First-principles data

Within r2SCAN+U, MgCoFe4O8 (R3m) is found to have an E_f of -1.84 eV atom⁻¹.